{"compound": "InGaZnO4 with an amorphous structure", "system": "O atom (bonded to 2 In and 2 Zn; 2.82 Å from the defect) at an O vacancy (charge 0; the missing O was bonded to 3 In and 1 Ga; nearest metals Ga at 1.4 Å, In at 1.9 Å, In at 2.2 Å, In at 2.6 Å and Ga at 3.4 Å)", "method": "r2SCAN", "remark": "such values missed their lab check; a learned potential made the glass", "¹⁷O quadrupole coupling constant (C_Q) [MHz]": 3.36, "electric-field-gradient (EFG) asymmetry η": 0.41}